Q: What does r²SCAN-D4/SMD//B3LYP-D4 with no outer waters give for the aqueous conversion of [Ta(C9H6NO)(OH)4] (distorted octahedral, singlet, ligand bound by 1 phenolic O and 1 ring N) to [TaO(C9H6NO)(OH)2] (square pyramidal, singlet, ligand bound by 1 phenolic O and 1 ring N) (balanced by liquid water; ligand, in any protonation state: 8-hydroxyquinolinate) (remark: not checked against measurements)?
A: The standard Gibbs free energy change at 25 °C is 23.5 kJ/mol.

Task: estimate the LC-ωPBE-D3(BJ)/SMD//B3LYP-D4 with no outer waters result for the aqueous conversion of [VO(C3H3O4)(C3H4O4)(OH)]⁺ (distorted octahedral, singlet, ligand bound by 4 carboxyl O, protonated at carboxyl O ×3) to [VO(C3H3O4)(C3H4O4)(OH)(H2O)2]⁺ (octahedral, singlet, ligand bound by 2 carboxyl O, protonated at carboxyl O ×3) (balanced by liquid water; ligand, in any protonation state: malonate) (remark: not checked against measurements).
Answer: standard Gibbs free energy change at 25 °C 16.1 kJ/mol

Q: What does ωB97M-V/SMD//B3LYP-D4 with no outer waters give for the aqueous conversion of [Sn(C2H3O2)2(H2O)2] (distorted seesaw, singlet, ligand bound by 2 carboxyl O) to [Sn(C2H3O2)2(H2O)] (seesaw, singlet, ligand bound by 3 carboxyl O) (balanced by liquid water; ligand, in any protonation state: acetate) (remark: not checked against measurements)?
A: The standard Gibbs free energy change at 25 °C is -11.0 kJ/mol.

Task: estimate the LC-ωPBE-D3(BJ)/SMD//B3LYP-D4 with no outer waters result for the aqueous conversion of [La(C4H3O6)(H2O)6] (tricapped trigonal prismatic, singlet, ligand bound by 1 alcohol O, 1 alcohol OH and 1 carboxyl O, protonated at coordinated alcohol O) to [La(C4H3O6)(H2O)5] (dodecahedral, singlet, ligand bound by 1 alcohol O, 1 alcohol OH and 1 carboxyl O, protonated at coordinated alcohol O) (balanced by liquid water; ligand, in any protonation state: L-tartrate) (remark: not checked against measurements).
Answer: standard Gibbs free energy change at 25 °C -7.4 kJ/mol

Task: estimate the r²SCAN-D4/SMD//B3LYP-D4 with no outer waters result for the aqueous conversion of [Y(C2H5O7P2)(H2O)6] (square antiprismatic, singlet, ligand bound by 2 phosphoryl O, protonated at alcohol O and phosphoryl O) to [Y(C2H5O7P2)(H2O)5] (dodecahedral, singlet, ligand bound by 3 phosphoryl O, protonated at alcohol O and phosphoryl O) (balanced by liquid water; ligand, in any protonation state: 1-hydroxyethane-1,1-diphosphonate) (remark: not checked against measurements).
Answer: standard Gibbs free energy change at 25 °C 0.4 kJ/mol

Task: estimate the ωB97M-V/SMD//B3LYP-D4 with 12 explicit outer waters and a learned potential's vibrations result for the aqueous conversion of [Mo(C2H4O7P2)(H2O)4]⁻ (octahedral, quartet, ligand bound by 2 phosphoryl O, protonated at alcohol O) to [Mo(C2H5O7P2)(OH)(H2O)3]⁻ (octahedral, quartet, ligand bound by 2 phosphoryl O, protonated at alcohol O and phosphoryl O) (balanced by liquid water; ligand, in any protonation state: 1-hydroxyethane-1,1-diphosphonate) (remark: not checked against measurements; unsure by about 10 kJ/mol).
Answer: standard Gibbs free energy change at 25 °C 15.0 kJ/mol

Q: What does PBE0-D3(BJ)/SMD//B3LYP-D4 with no outer waters give for the aqueous conversion of [Hf(C8H4O4)(OH)2(H2O)3] (distorted pentagonal bipyramidal, singlet, ligand bound by 2 carboxyl O) to [Hf(C8H5O4)(OH)3(H2O)2] (octahedral, singlet, ligand bound by 1 carboxyl O, protonated at carboxyl O) (balanced by liquid water; ligand, in any protonation state: phthalate) (remark: not checked against measurements)?
A: The standard Gibbs free energy change at 25 °C is -7.3 kJ/mol.

Task: estimate the ωB97M-V/SMD//B3LYP-D4 with 12 explicit outer waters and a learned potential's vibrations result for the [HgBr(H2O)5]⁺(aq) → [HgBr(H2O)4]⁺(aq) step (octahedral → TBP, both in the singlet state) (H₂O(l) used to balance the equation) (remark: not checked against measurements; unsure by about 10 kJ/mol).
Answer: standard Gibbs free energy change at 25 °C 4.0 kJ/mol

Task: estimate the PBE0-D3(BJ)/SMD//B3LYP-D4 with no outer waters result for the aqueous conversion of [Cd(C6H6O7)(H2O)3] (distorted octahedral, singlet, ligand bound by 1 alcohol OH and 2 carboxyl O, protonated at carboxyl O and coordinated alcohol O) to [Cd(C6H6O7)(H2O)4] (octahedral, singlet, ligand bound by 2 carboxyl O, protonated at alcohol O and carboxyl O) (balanced by liquid water; ligand, in any protonation state: citrate) (remark: not checked against measurements).
Answer: standard Gibbs free energy change at 25 °C 18.5 kJ/mol

Q: What does PBE0-D3(BJ)/SMD//B3LYP-D4 with no outer waters give for the aqueous conversion of [TiCl(OH)2(H2O)3] (octahedral, doublet) to [TiCl(OH)2(H2O)2] (trigonal bipyramidal, doublet) (H₂O(l) used to balance the equation) (remark: not checked against measurements)?
A: The standard Gibbs free energy change at 25 °C is -5.3 kJ/mol.

Q: What does ωB97M-V/SMD//B3LYP-D4 with 12 explicit outer waters and a learned potential's vibrations give for the aqueous conversion of [Mn(SO4)(OH)(H2O)4]⁻ (octahedral, sextet, ligand bound by 1 sulfuryl O) to [Mn(SO4)(OH)(H2O)3]⁻ (trigonal bipyramidal, sextet, ligand bound by 1 sulfuryl O) (balanced by liquid water; ligand, in any protonation state: sulfate) (remark: not checked against measurements; unsure by about 10 kJ/mol)?
A: The standard Gibbs free energy change at 25 °C is 5.0 kJ/mol.

Task: estimate the ωB97M-V/SMD//B3LYP-D4 with no outer waters result for the aqueous conversion of [Zn(C6H15NO3)(H2O)2]²⁺ (distorted octahedral, singlet, ligand bound by 3 alcohol OH and 1 amine N, protonated at coordinated alcohol O ×3) to [Zn(C6H15NO3)(H2O)3]²⁺ (octahedral, singlet, ligand bound by 2 alcohol OH and 1 amine N, protonated at alcohol O and coordinated alcohol O ×2) (balanced by liquid water; ligand, in any protonation state: triethanolamine) (remark: not checked against measurements).
Answer: standard Gibbs free energy change at 25 °C 10.0 kJ/mol

Q: What does ωB97M-V/SMD//B3LYP-D4 with no outer waters give for the aqueous conversion of [Cu(C2H2N3)(C2H3N3)(H2O)3]⁺ (square pyramidal, doublet, ligand bound by 2 ring N, protonated at ring N) to [Cu(C2H2N3)(C2H3N3)(H2O)4]⁺ (octahedral, doublet, ligand bound by 2 ring N, protonated at ring N) (balanced by liquid water; ligand, in any protonation state: 1,2,4-triazole) (remark: not checked against measurements)?
A: The standard Gibbs free energy change at 25 °C is 6.1 kJ/mol.

Q: What does ωB97M-V/SMD//B3LYP-D4 with no outer waters give for the aqueous conversion of [Pb(HPO4)(H2O)4] (roughly square pyramidal, singlet, ligand bound by 1 phosphoryl O, protonated at phosphoryl O) to [Pb(HPO4)(H2O)2] (trigonal pyramidal, singlet, ligand bound by 1 phosphoryl O, protonated at phosphoryl O) (balanced by liquid water; ligand, in any protonation state: phosphate) (remark: not checked against measurements)?
A: The standard Gibbs free energy change at 25 °C is -16.9 kJ/mol.

Q: What does ωB97M-V/SMD//B3LYP-D4 with no outer waters give for the aqueous conversion of [CeF3(OH)(H2O)3] (pentagonal bipyramidal, singlet) to [CeF3(OH)(H2O)2] (octahedral, singlet) (H₂O(l) used to balance the equation) (remark: not checked against measurements)?
A: The standard Gibbs free energy change at 25 °C is -3.8 kJ/mol.

Q: What does ωB97M-V/SMD//B3LYP-D4 with 12 explicit outer waters and a learned potential's vibrations give for the aqueous conversion of [Ce(C4H4O6)(OH)(H2O)4]⁺ (dodecahedral, singlet, ligand bound by 1 alcohol OH and 2 carboxyl O, protonated at alcohol O and coordinated alcohol O) to [Ce(C4H4O6)(OH)(H2O)5]⁺ (dodecahedral, singlet, ligand bound by 1 alcohol O and 1 carboxyl O, protonated at alcohol O and carboxyl O) (balanced by liquid water; ligand, in any protonation state: L-tartrate) (remark: not checked against measurements; unsure by about 10 kJ/mol)?
A: The standard Gibbs free energy change at 25 °C is 22.0 kJ/mol.